Calculated properties

Compound; Symmetry; System; Method; Remark; top zone-centre optical mode [cm⁻¹]
monoclinic ordered Zr0.5Ti0.5VN; Pm; -; PBEsol; without LO-TO splitting; 627
rhombohedral CdPb2As2; R-3m; -; LDA; without LO-TO splitting; 163
hexagonal ordered CaCuAs0.5Sb0.5; P-6m2; -; PBEsol; without LO-TO splitting; 243
Sc2SiSe; R-3m; -; MACE-MPA-0 (machine-learned potential); without LO-TO splitting; 334
HfTiN2S; I4mm; +1% biaxial strain in the (001) plane, other dimensions held; LDA; without LO-TO splitting; 665
InGa4P5; R3m; -; PET-MAD-S 1.6+D3(BJ) (machine-learned potential); without LO-TO splitting; 396
monoclinic CuAl5; C2/m; -; EAM (force field); without LO-TO splitting; 311
orthorhombic ordered AlAs0.5P0.5; C222; -; PBEsol; without LO-TO splitting; 429